K2TlTe6 [I4/mmm] | r2SCAN+rVV10 | density 5.23 g/cm³ | energy above competing phases 52 meV/atom | cohesive energy 2.63 eV/atom | states at Fermi level 0.30 per eV per atom
tetragonal BeGa2Se4 [No. 121] | r2SCAN meta-GGA | density 4.90 g/cm³ | energy above competing phases -10 meV/atom | cohesive energy 3.58 eV/atom